* H₃O⁺-promoted hydrolysis of the Ge–O bond of the SiGe oxide model cluster GeF₃-OSiH₃ in water, plus 3 explicit H2O, etchant conc. 1 M, proceeding associatively: PBE0-D3(BJ)/SMD//B3LYP-D4 (remark: this method missed its lab check) ΔG for forming the first intermediate, an adduct, from the separate reactants at 25 °C 21.2 kJ/mol, G_rel(TS2) at 25 °C (Ge–O bond making, isolated reactants = 0) 25.5 kJ/mol, G_rel of intermediate 2 (adduct, 25 °C, reference: reactants at infinite separation) 4.5 kJ/mol, ΔG‡ for H transfer via TS3 measured from the separated reactants at 25 °C 21.7 kJ/mol, G_rel of the 3rd intermediate (adduct, T = 25 °C, zero at isolated reactants) 6.5 kJ/mol, free energy of the adduct INT4 relative to the isolated reactants at 25 °C 12.3 kJ/mol
* aqueous-phase scission of the boron–oxygen bond in B(OH)₂-OB(OH)₂ (a molecular model for B₂O₃) by H₃PO₄, plus 3 explicit H2O, etchant conc. 1 M, proceeding associatively: LC-ωPBE-D3(BJ)/SMD//B3LYP-D4 (remark: this method missed its lab check) ΔG for forming the first intermediate, an adduct, from the separate reactants at 25 °C 31.6 kJ/mol